First-principles data

substitutionally W-doped Zn2SnO4 (P4122) (6.25% of Zn sites, 1.5×10²¹ cm⁻³), periodic array of neutral dopants, site beside 6 O, at the undoped r2SCAN lattice, site symmetry 2, no spin-orbit coupling
functional: HSE06 on r2SCAN geometries
remark: not checked against measurements
shift of the lowest majority-spin VBM-derived level upon doping: -0.459 eV
spectral weight carried by the lowest level split from the top of the valence band, for majority spin: 10 %
dopant-induced shift ΔE of the second-lowest sublevel of the majority-spin valence-band edge: -0.090 eV
host VBM character of the second-lowest VBM-derived majority-spin level: 45 %
doping-induced shift of the third-lowest split valence-band-edge level (majority spin): 0.008 eV
spectral weight of the third-lowest level into which the valence band edge splits, majority spin: 26 %

t-Hf0.5Zr0.5O2:Ho (P42/nmc) with 12.5% Ho on the cation sublattice and 3.12% charge-compensating V_O on the O sublattice, stress-free, one quasi-random Hf14Zr14Ho4O62 cell
functional: r2SCAN+rVV10
remark: this method missed its lab check
mean static dielectric constant at fixed strain: 32.9
smallest eigenvalue of the static ε_r tensor at zero strain change: 24.5
intermediate principal static κ at fixed strain: 34.5
highest principal component of the static clamped-strain permittivity: 39.8

hydroxylated monoclinic HfO2(001) surface (7.6 bridging OH/nm²), Cl atom (in AlCl2; bonded to Al) of the adsorbed product of the step O-H* + AlCl3 → O-AlCl2* + HCl, coverage 0.95 per nm²
functional: r2SCAN+rVV10
remark: the product may have lower forms
r(Cl-Al): 2.14 angstrom
z coordinate relative to the highest non-hydrogen atom of the slab without adsorbate: 2.7 angstrom

exchange reaction RhCl(PF3)2(g) + SiH(CH3)3(g) → RhH(PF3)2(g) + SiCl(CH3)3(g)
functional: ωB97X-D3(BJ)
TS entropy at 298 K and 1 bar relative to separated reactants (singlet pathway, step 2 of 2): -190.9 J/(mol K)
zero-point vibrational energy (ZPVE) of the transition state relative to the separated reactants for singlet step 2 of 2: 2.0 kJ mol⁻¹

surface reaction NbI5* + H* ⟶ NbI4* + HI* over Si-terminated NbSi2(10-12) with 9.8 nm⁻² of preadsorbed H, 1.53 nm² cell
functional: rev-vdW-DF2
remark: the barrier may be too high, as the path starts above the reactants' lowest state; the surface itself rearranges; the layer rearranges into a higher form than its reference, and a lower one may exist
niobium-iodine distance in the activated complex (bond being broken): 4.74 angstrom
I-H bond length in the transition state (forming bond): 1.67 angstrom
modulus of the imaginary harmonic frequency of the transition structure on a rigid slab: 17 cm^-1
net atomic Bader charges summed over the adsorbate in the transition state: -0.42 e
ZPE correction to the forward barrier: -0.05 eV

adsorbate-free Ge(100) with buckled Ge-Ge dimers in a p(2×2) arrangement, C atom (in CH3; bonded to 3 H, and to Ge of the surface) of the adsorbed product of the step InMe3 → InMe2* + Me*, coverage 0.78 per nm²
functional: r2SCAN ΔSCF on r2SCAN+rVV10 geometries
remark: not checked against measurements; the product may have lower forms
C 1s CLS (ref.: C bonded to 3 H and In in InMe3 gas): -0.74 eV
ground-state (initial-state) contribution to the C 1s binding-energy shift relative to C bonded to 3 H and In in gaseous InMe3: 1.07 eV
screening part of the carbon 1s chemical shift, ref. C bound to 3 H and In in gaseous TMIn: -1.81 eV

a-SiO2 with 4.1 OH/nm², etch step (*O)SiF3 + HF(g) + NH3(g) → *OH + NH3(g) + SiF4(g) (HF breaking the last Si-O back bond, with NH3 as the proton's relay; once the site has reacted with 2 HF), at a site where one Si atom starts bonded to F at 1.57, F at 1.57, F at 1.57, O at 1.59 Å, 1.45 nm² cell
functional: HSE06-D3(BJ)//r2SCAN+rVV10
remark: not checked against measurements; a structure isn't fully relaxed; one patch of a glass that a learned potential made; one site of one small amorphous model; the surface is metastable, as it has a lower form
ΔE_rxn (separated reactants → separated products): 0.03 eV
overall reaction energy at the most favorable site found, separated reactants to separated products: -0.02 eV
energy change from the separated reactants to the products as adsorbed, desorption not included: -0.87 eV

F at the Σ11 (113)[1-10] symmetric tilt grain boundary of fcc Al, most stable interstitial site, one solute atom per 0.93 nm²
functional: r²SCAN
remark: this method missed its lab check
segregation energy from its most stable form, off the lattice sites beside an empty Al site, in bulk Al (negative if bound): -0.25 eV

surface reaction Hf(NH)Br4(ads) → Hf(HBr)NBr3(ads) on HfN(100) with Hf/N termination
functional: r2SCAN+rVV10//rev-vdW-DF2
remark: this method puts whole depositions too far uphill
Δ_rE for separately adsorbed species: 2.39 eV

[Pt(NO3)(OH)(H2O)2] in water, square planar, singlet, ligand bound by 1 O; ligand, in any protonation state: nitrate
functional: B3LYP-D4/C-PCM with no outer waters
Pt–O(ligand) bond length: 2.021 angstrom
r(Pt-OH): 1.979 angstrom
shortest platinum–water bond length: 2.059 angstrom
longest Pt–O(H2O) bond: 2.106 angstrom

exchange reaction MoF5(g) + SiCl4(g) → MoClF4(g) + SiCl3F(g)
functional: ωB97X-D3(BJ)
first reactant's reacting Mo–F bond length: 1.81 angstrom
first-reactant Mayer bond order for the Mo–F bond that undergoes reaction: 0.96
Hirshfeld partial charge on the Mo atom of the first reactant: 1.08 e
length of the silicon–chlorine bond that reacts in the second reactant: 2.02 angstrom
Mayer bond order of the reacting Si-Cl bond in the second reactant: 1.25
net atomic charge of Si in the second reactant from Hirshfeld analysis: 0.34 e

SiCl3N(CH3)2* → N(CH3)2* + SiCl3* on the Si-terminated ZrSi2(021) surface (c < a < b)
functional: harmonic transition-state theory on RPBE//rev-vdW-DF2
remark: a lower path, on which other bonds change too, may exist; only an estimate, as no saddle converged; the reactant is unbound in this method, so this means little
log10 of the forward rate constant in s⁻¹ at 200 °C: -6.7
log10 of the forward rate constant in s⁻¹ at 300 °C: -3.4
log10 of the forward rate constant in s⁻¹ at 400 °C: -1.0

bilayer of GaSe-type GaInS2 (S-Ga-In-S from the bottom) on ZrS2 sliding from AbC AccA to AbC BaaB stacking, sites lettered from the bottom, anions in capitals, strained to a common lattice
functional: LDA
remark: not checked against measurements; the LDA lacks long-range dispersion
interlayer binding energy (in AbC AccA stacking): 10.62 meV/Å²

Ir(111) slab with a p(2×2) array of O adatoms in threefold fcc positions (¼ monolayer), Ti atom (bonded to 4 I, and to O and 2 Ir of the surface) of intact adsorbed TiI4, coverage 0.98 per nm²
functional: r2SCAN ΔSCF on r2SCAN+rVV10 geometries
remark: not checked against measurements; at best metastable, as a reacted form is lower; a bond of the surface opens; less sure for a transition metal in a compound
core-level Ti 2p3/2 binding-energy shift (relative to Ti bonded to 4 I in gaseous titanium tetraiodide, after adding the adsorbate-free surface's work function): -2.64 eV
initial-state part of the Ti 2p3/2 shift (relative to Ti bonded to 4 I in gaseous titanium tetraiodide, after adding the adsorbate-free surface's work function): -0.37 eV
final-state (screening) part of the Ti 2p3/2 shift (relative to Ti bonded to 4 I in gaseous titanium tetraiodide, after adding the adsorbate-free surface's work function): -2.27 eV

bixbyite In2O3, (Va_In–Zn_In) defect complex, on the In site with 6 O neighbours at a mean 2.18 Å and the In site with 6 O neighbours at a mean 2.19 Å, net spin 0 μB at charge -2 and 1 μB at charge -3, in a metastable form at charge -2
functional: HSE
remark: one charge is never the lowest (negative U); a lower electronic state was found; the pair isn't bound at some charges; one vibration describes it poorly; such barriers missed their lab check, and real ones can be far lower
electron capture barrier E_b (classical, CCD, initial charge state q = -2): 1.26 eV

fluorinated β-Ga2O3(010), with 11.6 F per nm², ligand transfer F* + AlCl(CH3)2 → Cl* + AlF(CH3)2, which hands Cl to a top Ga atom (originally bonded to 3 F and 2 O; already with 1 Cl in place of as many F), 1.37 nm² cell
functional: rev-vdW-DF2//r2SCAN+rVV10
remark: not checked against measurements; other bonds change too; the ligand ends on another atom; the surface is metastable, as it has a lower form
ΔE (most strongly bound state found → separated products): 1.92 eV

Pt/Ag(100), single adatom at a close-packed step
functional: transition-state theory on RPBE with r2SCAN+rVV10's prefactor
remark: the same calculation in r2SCAN+rVV10 missed its lab check on barriers; the adatom is metastable, as it's lower once it enters or rearranges the surface; the prefactor is assumed, and may be tenfold off
interlayer mass-transport rate per path, exchange mechanism, downward, at 25 °C: 1.4e+07 s⁻¹
interlayer mass-transport rate per path, exchange mechanism, downward, at 100 °C: 1.5e+08 s⁻¹
interlayer mass-transport rate per path, exchange mechanism, downward, at 250 °C: 2.5e+09 s⁻¹
interlayer mass-transport rate per path, exchange mechanism, downward, at 400 °C: 1.1e+10 s⁻¹

[Ga(C6H6NO6)(H2O)2] in water, octahedral, singlet, ligand bound by 1 amine N and 3 carboxyl O; ligand, in any protonation state: nitrilotriacetate
functional: ωB97M-V/SMD//B3LYP-D4 with no outer waters
IAO-derived charge on the gallium atom: 1.30 e
intrinsic atomic orbital charge on the nitrilotriacetate ligand: -1.77 e
⟨q_IAO⟩ of the H₂O ligands: 0.24 e
most positive H atomic charge (IAO): 0.455 e

amorphous multicomponent oxide with In, Ga and Zn cations in a mole ratio of 1:4:1, O atom (bonded to 1 In and 2 Ga; 2.69 Å from the defect) at interstitial H (charge +1; as a hydroxyl; nearest metals Ga at 2.4 Å, In at 2.8 Å, Ga at 2.8 Å, Ga at 3.0 Å and In at 3.1 Å)
functional: r²SCAN
remark: not checked against measurements; a learned potential made the glass; without the cell's charged background, about 0.2 eV higher per unit of positive charge; with the core hole its sign may differ
initial-state O 1s core-level binding energy shift relative to the O average in the defect-free film: -0.65 eV
ΔE_B(O 1s, initial state) with respect to the same site in the defect-free cell: 0.17 eV

Si in place of Hf at the 180° domain wall on (010) in polar orthorhombic (Pca21) Hf0.5Zr0.5O2, with the tetragonal pattern reversed and the polar layers in register, which is locally Pbca, cations ordered in planes that alternate along c, at +1% biaxial strain across the polar axis, charge 0, defect at (0, 0, 0) of the non-polar parent's cell, one defect per 53 Å² of wall, wall moving with oxygen crossing the cation plane
functional: PBEsol on r2SCAN+rVV10 geometries
remark: not checked against measurements
total barrier to moving the same area of domain wall with no defect present: 0.762 eV

fourth intermediate in the aqueous cleavage of the Ge-O bond of Ge(OH)F2-OSiH3 (a cluster model of SiGe's oxide) by H2O2 (keeping its O-O bond), 3 further explicit waters, etchant at 1 mol/L, associative path; at this point: adduct
functional: ωB97M-V/SMD//B3LYP-D4
bond order (Wiberg) of the Ge–O linkage to the departing fragment: 0.34
q_IAO(central Ge): 1.77 e
charge of the departing O atom in the intrinsic atomic orbital basis: -0.82 e

pristine Cu(110), ordered monolayer of the phosphonic acid C18H39O3P (R-PO(OH)2 → RPO3H* + ½ H2, R = octadecyl), 4.46 molecules per nm², 2 per cell
functional: rev-vdW-DF2
remark: this kind of calculation missed its lab check; such tilts were far too large
avg. tail tilt vs. surface normal: 42 °

CdSe (space group P63mc, No. 186), wurtzite structure, in shear on (0001) along [2-1-10], other stresses relaxed
functional: HSE06 on r2SCAN geometries
remark: the same calculation in r2SCAN missed its lab check
theoretical strength in shear τ_th (estimated at the strain of the r²SCAN stress peak): 2.80 GPa

Pd_5 cluster on a 1T-HfS2 monolayer, lowest form found, unreacted with the surface
functional: r2SCAN+rVV10
remark: this method missed its lab check; rests on an intact structure that is metastable against reacting with the surface
dissociation energy into adsorbed 3-atom and 2-atom clusters: 0.00 eV

tetragonal TiPbO3 (space group P4mm, No. 99), C_O center, on the 2c site with 2 Ti neighbours at a mean 1.97 Å
functional: DD-RSH-CAM
remark: an unsure finite-size correction
(+6/+4) CTL above the VBM: 1.62 eV
(+6/+4) CTL below the CBM: 2.24 eV

reaction TiCpCl3* → TiCpCl2* + Cl* on Al-terminated γ-TiAl(110) precovered with 6.6 H per nm², 1.37 nm² cell
functional: r2SCAN+rVV10//rev-vdW-DF2
remark: the same calculation in rev-vdW-DF2 missed its lab check on clean surfaces' barriers; the energy of spin polarization is rev-vdW-DF2's; the layer rearranges into a lower form than its reference; counts from the reactant's rearranged layer; the top may be too high, as its layer is in a higher form than the reactant's; the slab's lower magnetic state isn't used
activation energy from the adsorbed reactant: 0.06 eV

the reaction Al(CH3CH(CH2)CH3)(hfac)* → Al(CH3CH(CH2)CH3)* + hfac* on Al/Cu-terminated η2-CuAl(001) (axes b < c < a), hfac: hexafluoroacetylacetonate
functional: optB88-vdW//rev-vdW-DF2
remark: this method puts whole depositions too far uphill
Δ_rE for separately adsorbed species: 1.23 eV

near-interface N dangling bond back-bonded to two Si and one Al for Si3N4 on polar Al0.25Ga0.75N faces, 1.2 Å into the amorphous Si3N4 from interface 1, the metal face, (0001), of Al0.25Ga0.75N against Si3N4, total charge 0, reaction: N-H → bare N + H on a nearby anion
functional: r2SCAN + transition-state theory with a kT/h prefactor
remark: one path at one site in one model; not checked against measurements
log10 k_f (k_f in s⁻¹, ZPE-corrected) at 125 °C: 6.0
log10 k_f (k_f in s⁻¹, ZPE-corrected) at 400 °C: 9.0
log10 of the reverse-reaction rate per second with zero-point vibrational energy correction, 125 °C: 5.3
log10 of the reverse-reaction rate per second with zero-point vibrational energy correction, 400 °C: 8.6

monoclinic HfO2(010) between W(110) electrodes, Si on Hf's site (2.8 Å into the monoclinic HfO2(010) from the electrode's outer plane; nearest its centre are Si at 0.0 Å, O at 1.7 Å and O at 1.8 Å) in a stack
functional: PBEsol on r2SCAN geometries
remark: atoms' shifts narrowly missed their lab check; one small model of the interface; includes a wider rearrangement of the stack; atoms move off their sites
defect-induced initial-state Hf 4f core-level shift for one atom 3.6 Å from the defect center: 0.39 eV
defect-induced initial-state O 1s core-level shift for one atom 3.7 Å from the defect center: 0.09 eV
defect-induced initial-state Hf 4f core-level shift for one atom 3.7 Å from the defect center: 0.10 eV

reaction Ti(N(CH3)2)2(NH2)(Cp)* → Ti(HN(CH3)2)(N(CH3)2)Cp(NH)* on N/Ti-terminated TiN(100)
functional: harmonic transition-state theory on RPBE//rev-vdW-DF2
remark: further bonds break past the saddle
log10 of the forward rate constant in s⁻¹ at 200 °C: -0.4
log10 of the forward rate constant in s⁻¹ at 300 °C: 1.9
log10 of the forward rate constant in s⁻¹ at 400 °C: 3.4
log10 of the reverse rate constant in s⁻¹ at 300 °C: 2.5

CuAl2 (space group I4/mcm), C16 structure, in shear on (011) along [11-1], other stresses relaxed
functional: r²SCAN
length of the most stretched Cu–Al bond at 10.5% shear strain: 2.688 angstrom
length of the most stretched Cu–Al bond at 14% shear strain: 2.744 angstrom
length of the most stretched Cu–Al bond at 17.5% shear strain: 2.813 angstrom
length of the most stretched Cu–Al bond at 21% shear strain: 2.886 angstrom
length of the most stretched Cu–Al bond at 22.6% shear strain: 2.971 angstrom
length of the most stretched Cu–Al bond at 24.5% shear strain: 3.076 angstrom

gaseous Fe(dmbd)(CO)3⁺, cation of: tricarbonyl(2,3-dimethylbutadiene)iron
functional: ωB97M-V//ωB97X-D3(BJ)
GS spin multiplicity: 2